Computed values

PBEsol on HSE06 geometries run on InGaZnO4 (P2/m), vacancy of Ga next to interstitial H, Ga and Zn ordered in rows, charge -1, spin 1/2, about C1 symmetry, nucleus: Zn with 4 O at 1.96 to 2.00 Å, 2.0 Å from the atom with the most spin (remark: this charge is never the stable one; the isotropic part lacks core polarization) finished: isotropic ⁶⁷Zn hyperfine coupling a = -13.6 MHz, axial ⁶⁷Zn hyperfine coupling b (A∥ = a + 2b) = -2.74 MHz